Compound  Symmetry  Case  Method  Remark  Result
monoclinic ordered In₀.₄Al₀.₆As₀.₂Sb₀.₈  Cm, #8  -  PBE+D3(BJ)  -  computed gap between filled and empty levels 0.000 eV
YSc2N3  C2/m  -  RPBE  -  computed gap between filled and empty levels 0.084 eV
hexagonal boron phosphide  P6̄m2, #187  neutral antisite boron on the phosphorus sublattice (site 2 of 2), cell size N_atoms = 36  HSEsol  -  computed gap between filled and empty levels 0.192 eV; net spin moment of the cell 0.012 μB; largest spin moment on one atom 0.002 μB
SnGe7Si4  P3m1  neutral Ge vacancy (site 2 of 7), 36-atom cell  hybrid DFT (HSE06)  doubtful: the moment doesn't fit the electron count, so bands are partly filled on this k-mesh  computed gap between filled and empty levels 0.000 eV; net spin moment of the cell 0.999 μB; largest spin moment on one atom 0.141 μB
orthorhombic Li₂PdP₂O₇  Imma, #74  fluorine at the oxygen position (site 2 of 3), substituted fraction x = 1/14  PBE0@PBE  -  computed gap between filled and empty levels 2.112 eV; net spin moment of the cell 1 μB; largest spin moment on one atom 0.698 μB
orthorhombic silver copper sulfide  Cmcm, #63  neutral antisite sulfur on the silver sublattice, cell size N_atoms = 24  HSEsol  -  computed gap between filled and empty levels 0.000 eV
tetragonal CaMnAsBi  I4̄m2, #119  at a (001) biaxial strain of +3%, indices referred to the ordered structure's axes  DFT (LDA)  -  computed gap between filled and empty levels 0.000 eV
rhombohedral NiBi₂TiS₆  R3, #146  germanium at the bismuth position (site 2 of 2), substituted fraction x = 1/8  DFT-PBEsol  not the ground state  computed gap between filled and empty levels 0.000 eV
ScGaN2  Imma  -  DFT (LDA)  -  computed gap between filled and empty levels 0.050 eV
monoclinic Bi₃SbTe₆  Cm, #8  arsenic at the tellurium position (site 3 of 6), substituted fraction x = 1/18  PBE+D3(BJ)  -  computed gap between filled and empty levels 0.000 eV
hexagonal bismuth tellurochloride  P6₃mc, #186  neutral chlorine-site vacancy, +1.6% biaxial strain in the (0001) plane of the ordered structure, 24-atom supercell  hybrid DFT (HSE06)  -  computed gap between filled and empty levels 0.000 eV
cubic ordered In₀.₇₅Ga₀.₂₅As  P4̄3m, #215  -  PBE+D3  -  computed gap between filled and empty levels 0.000 eV